First-principles data

| compound | space group | system | functional | result |
|---|---|---|---|---|
| Np2AsN2 | P-3m1 | - | DFT-r2SCAN | formation enthalpy -1.47 eV atom⁻¹ |
| ScZrRuGa | P4mm | 99Ru Mössbauer effect | DFT-r2SCAN | δ(Ru) relative to metallic Ru -0.04 mm/s; Ru quadrupole coupling constant 0.21 mm/s; Vzz at the Ru nucleus 2.75 ×10²¹ V/m²; asymmetry parameter η of the Ru EFG tensor 0.00 |
| KY2AgS4 | Cmcm | - | DFT-r2SCAN | me* along a 0.37 mₑ; electron effective mass along b 1.2 mₑ; electron effective mass along [001] 13 mₑ |
| PbMgSn2Cl8 | P2/m | - | r2SCAN with spin–orbit coupling | spin-orbit-induced spin splitting in the valence band 0.00 meV; spin-splitting parameter α of the valence band 0.00 eV Å; spin-orbit-induced spin splitting in the conduction band 0.00 meV; spin-splitting strength α in the conduction band 0.00 eV Å |
| ScPt2Cu | P4/mmm | - | DFT-r2SCAN | formation enthalpy -0.95 eV atom⁻¹ |
| Gd2Ir2Be | Immm | - | DFT-r2SCAN | saturation magnetic polarisation Js 1.77 T; spin polarization at the Fermi level -7 % |
| ordered Cs2Te0.5S0.5 | P4/mmm | - | r2SCAN+rVV10 shifted to the HSE06 gap | n(0) 1.90; high-frequency dielectric constant ε∞ 3.60; index of refraction at 589 nm 2.00; zero-frequency electronic birefringence Δn(0) 0.013; birefringence Δn at 589 nm 0.018; E_onset (direct absorption, α = 1/μm) 3.22 eV |
| TlBaSCl | R3m | - | DFT-HSE06 | computed minimum direct band gap 3.44 eV; computed SOC-corrected band gap 3.30 eV; computed smallest direct gap including spin–orbit coupling (SOC) 3.30 eV |